1. MgHfAl [P3]: DFT-r2SCAN volume 19.5 A^3/atom